Within r2SCAN+rVV10 on rescaled PBEsol geometries, the solute element Pb at the (111)-oriented free surface of Cu (Fm3̄m) (unreconstructed, with the B step (close-packed, with a triangular microfacet), on the vicinal (332) surface with terraces 11.7 Å wide, one Pb per 7.6 Å of step) (remark: this method missed its lab check; sensitive to the k-mesh) is found to have a binding energy to the step (from its best terrace site to its best step site, positive if it gathers at steps) of 0.38 eV, a change in the step energy per length (on moving the Pb from the terrace to the step) of -50 meV/Å, a log10 of the ratio of its best step site's occupancy to its best terrace site's (dilute Boltzmann estimate at 25 °C) of 6.4, a log10 of the ratio of its best step site's occupancy to its best terrace site's (dilute Boltzmann estimate at 200 °C) of 4.0 and a log10 of the ratio of its best step site's occupancy to its best terrace site's (dilute Boltzmann estimate at 400 °C) of 2.8.